{"formula": "Al3Ir (0001)", "sg": "P63/mmc, hexagonal", "case": "slab: large", "xc": "RPBE", "ΔE_CO* (RPBE) [eV]": -0.68}
{"formula": "Y2Ni2Cu15", "sg": "R-3m", "xc": "DFT (r2SCAN)", "calculated density [g cm⁻³]": 8.25, "energy relative to competing phases [meV/atom]": 26, "cohesive energy per atom [eV atom⁻¹]": 4.11, "DOS at EF [per eV per atom]": 0.38}
{"formula": "ZnMnSiO4", "sg": "R-3", "case": "(10-11) surface", "xc": "r2SCAN+U", "surface energy [J/m^2]": 1.23}
{"formula": "SnNb3C2", "sg": "P63/mmc, hexagonal", "xc": "DFT (r2SCAN)", "atomic volume [Å³ per atom]": 14.2}